Al2AsSb in P-4m2 by rVV10 -> direction-averaged hole mass mh (harmonic mean) 0.183 m0
GeSi2N4 in Pm, (001) plane strained biaxially by +1% by PBE -> direction-averaged hole mass mh (harmonic mean) 1.167 m0, mean in-plane stress σ∥ (positive = tensile) 3.917 GPa
Sc5AlN6 in P2/m by RPBE (remark: doubtful: the gap is so narrow that the bands may be inverted) -> direction-averaged hole mass mh (harmonic mean) 0.354 m0
InAu7O4 in C2/m by PBE (remark: doubtful) -> direction-averaged hole mass mh (harmonic mean) 1.015 m0
Mg2TiGeO6 in R3 by r²SCAN+rVV10 -> direction-averaged hole mass mh (harmonic mean) 1.592 m0
CdSnSi2O6 in C2/c, (001) plane strained biaxially by -1.2% by TPSS -> direction-averaged hole mass mh (harmonic mean) 1.300 m0
ScInAl4N6 in Cm, biaxially strained by +3% in the (001) plane, cell otherwise fixed by PBE (remark: doubtful) -> direction-averaged hole mass mh (harmonic mean) 1.087 m0
ScInAl2O6 in R3, (10-10) plane strained biaxially by -1% by PBEsol (remark: doubtful) -> direction-averaged hole mass mh (harmonic mean) 1.984 m0
Cs2RbI3 in I4/mmm by WC -> direction-averaged hole mass mh (harmonic mean) 1.188 m0
GaSc2N3 in P3m1 by LDA -> direction-averaged hole mass mh (harmonic mean) 3.406 m0
Ca2LaNbO6 in Fm-3m by optB88-vdW (remark: doubtful) -> direction-averaged hole mass mh (harmonic mean) 0.758 m0
InGaS2 in P-6m2 by optB86b-vdW -> direction-averaged hole mass mh (harmonic mean) 0.364 m0
calcite CaCO3 in R-3c by PW91 -> direction-averaged hole mass mh (harmonic mean) 2.720 m0
TiSiO4 (titanium orthosilicate) in C222_1, constrained to the GeSiO4 lattice by RPBE -> direction-averaged hole mass mh (harmonic mean) 3.106 m0
SiO2 (silicon dioxide) in C2/c by PBEsol (remark: doubtful) -> direction-averaged hole mass mh (harmonic mean) 2.552 m0
MgGeO2 in Cmc2_1 by vdW-DF-cx -> direction-averaged hole mass mh (harmonic mean) 0.899 m0